Formula; Symmetry; Theory; Calculated E_gap [eV]
ZnHg2S3; Cc; DFT-HSE06; 1.20